the gas-phase reaction TiCp2Me2 + H2 → TiCp2HMe + CH4 was studied in PBE0-D3(BJ) (remark: not checked against measurements), where its enthalpy change of the reaction at 298 K equals -49.8 kJ mol⁻¹ and its entropy of reaction at 298 K and 1 bar equals 34 J/(mol K).

Within ωB97M(2)//PBE0-D3(BJ), the gas-phase reaction TiCl3(NHEt) → TiHCl3 + HN=CHMe (remark: not checked against measurements) is found to have an enthalpy change of the reaction at 298 K of 226.7 kJ mol⁻¹.

the gas-phase reaction Ti(C5Me5)(NMe2)3 → Ti(C5Me5)H(NMe2)2 + MeN=CH2 was studied in PBE0-D3(BJ) (remark: not checked against measurements), where its enthalpy change of the reaction at 298 K equals 166.3 kJ mol⁻¹ and its entropy of reaction at 298 K and 1 bar equals 186 J/(mol K).

Within r²SCAN-D4//ωB97X-D3(BJ), the gas-phase reaction WF6 + cyclo[NHSiH2NHSiH2] → W(NHSiH2NHSiH2F)F5 (second reactant: a molecular model of a silazane ring of two Si; surface modeled: silicon nitride) (remark: not checked against measurements; a structure keeps a stray imaginary mode) is found to have a ΔH of reaction at 298 K of -132.6 kJ mol⁻¹.

Within PBE0-D3(BJ)//ωB97X-D3(BJ), the gas-phase protolysis InCp + HCOOH → In(HCOO) + CpH is found to have a ΔH of reaction at 298 K of 4.6 kJ mol⁻¹.

the gas-phase addition Ta((CH3)3CN)(N(CH3)2)3 + SiH4 → TaH(SiH3NC(CH3)3)(N(CH3)2)3 was studied in ωB97M-V//ωB97X-D3(BJ) (remark: not checked against measurements), where its ΔH of reaction at 298 K equals -23.2 kJ mol⁻¹, its ΔG<sub>rxn</sub> (100 °C, 1 bar) equals 41.3 kJ mol⁻¹, its ΔG<sub>rxn</sub> (200 °C, 1 bar) equals 58.1 kJ mol⁻¹, its ΔG<sub>rxn</sub> (300 °C, 1 bar) equals 74.6 kJ mol⁻¹ and its ΔG<sub>rxn</sub> (400 °C, 1 bar) equals 90.9 kJ mol⁻¹.

Within CCSD(T)//PBE0-D3(BJ), the gas-phase reaction Ga(NMe2)3 + H2S → Ga(NMe2)2(SH) + HNMe2 (remark: not checked against measurements) is found to have an enthalpy change of the reaction at 298 K of -53.3 kJ mol⁻¹.

the gas-phase reaction Al(OEt)3 + H2S → Al(OEt)2(SH) + EtOH was studied in ωB97M-V//PBE0-D3(BJ) (remark: not checked against measurements), where its enthalpy change of the reaction at 298 K equals 24.0 kJ mol⁻¹, its Gibbs free energy of reaction at 298 K and 1 bar equals 15 kJ mol⁻¹, its Gibbs free energy of reaction at 500 K and 1 bar equals 7 kJ mol⁻¹ and its Gibbs free energy of reaction at 700 K and 1 bar equals -2 kJ mol⁻¹.

Within ωB97M(2)//PBE0-D3(BJ), the gas-phase reaction SiH3(CH2tBu) → SiH2 + neopentane is found to have an enthalpy change of the reaction at 298 K of 217.2 kJ mol⁻¹.

Within PBE0-D3(BJ), the gas-phase reaction BEt3 + NH3 → BEt2(NH2) + C2H6 (remark: not checked against measurements) is found to have an enthalpy change of the reaction at 298 K of -125.5 kJ mol⁻¹ and an entropy of reaction at 298 K and 1 bar of -4 J/(mol K).

Within ωB97M-V//ωB97X-D3(BJ), WF<sub>6</sub> + HCOOH → W(HCOO)F<sub>5</sub> + HF (gas-phase protonolysis) (remark: this method missed its lab check on transition metals' reaction enthalpies) is found to have a ΔH of reaction at 298 K of 50.7 kJ mol⁻¹, a ΔG<sub>rxn</sub> (100 °C, 1 bar) of 49.6 kJ mol⁻¹, a ΔG<sub>rxn</sub> (200 °C, 1 bar) of 49.9 kJ mol⁻¹, a ΔG<sub>rxn</sub> (300 °C, 1 bar) of 50.1 kJ mol⁻¹ and a ΔG<sub>rxn</sub> (400 °C, 1 bar) of 50.3 kJ mol⁻¹.

the gas-phase reaction AsH2(nPr) → AsH + C3H8 was studied in r²SCAN-D4//PBE0-D3(BJ) (remark: not checked against measurements), where its enthalpy change of the reaction at 298 K equals 123.1 kJ mol⁻¹.